DFT results

crystal; symmetry; case; method; remark; result
wurtzite AlN; P63mc; O on N's site next to interstitial H, net spin 1 μB at charge +1 and 0 μB at charge 0; HISS + one-dimensional multiphonon theory with HSE06 coupling; "one charge is never the lowest (negative U); other routes probably dominate; such values missed their lab check badly, and real capture can be far faster"; electron trapping cross-section at 300 K, direct multiphonon mechanism, trap charge +1 before capture 4.8e-23 cm²
ferroelectric orthorhombic hafnium oxide; -; C dopant on an O site, O site type: 4 × Hf at mean 2.18 Å, spin polarization 0 μB at q = +6 and 1 μB at q = +5, metastable minimum used for q = +6; DD-r²SCAN + one-dimensional multiphonon theory with HSE06 coupling; "it has rearranged away from the named sites; one charge is never the lowest (negative U); an unsure charge correction; a lower structure may be missing; the repulsion is overstated; such values missed their lab check badly, and real capture can be far faster"; direct multiphonon-emission cross section for valence-band hole capture at 300 K, q = +5 2.4e-22 cm²
alpha-gallium nitride; -; F–Mn complex (F(N)–Mn(Ga)), overall spin moment 4 μB when the defect charge is 0, 5 μB when it is -1; r²SCAN + one-dimensional multiphonon theory with HSE06 coupling; "one charge is never the lowest (negative U); may be a broken-symmetry spin state; it has rearranged away from the named sites; such values missed their lab check badly, and real capture can be far faster"; electron trapping cross-section at 300 K, direct multiphonon mechanism, trap charge 0 before capture 5.8e-18 cm²
3C-silicon carbide; -; B dopant on a C site, overall spin moment 1 μB when the defect charge is 0, 0 μB when it is -1; DD-r²SCAN + one-dimensional multiphonon theory with HSE06 coupling; "the carrier changes its orbital on the way; other routes probably dominate; such values missed their lab check badly, and real capture can be far faster"; electron trapping cross-section at 300 K, direct multiphonon mechanism, trap charge 0 before capture 1.9e-22 cm²